Computed values

crystal & system & method & remark & stable defect charge at E$_F$ − E$_V$ = 0, with E$_V$ that of In$_{0.5}$Ga$_{0.5}$As [e] & stable charge state at the CBM of In$_{0.5}$Ga$_{0.5}$As [e] \\
\hline
Ga_As defect near the Al$_2$O$_3$/In$_{0.5}$Ga$_{0.5}$As(001) interface with cation termination & site bound to 2 Ga and 2 In in In$_{0.5}$Ga$_{0.5}$As, 7.9 Å from interface 2, where its lower cation-terminated (001) face meets Al$_2$O$_3$ & HSE06 & one site in one model; shallow levels aren't counted & 0.00 & -1 \\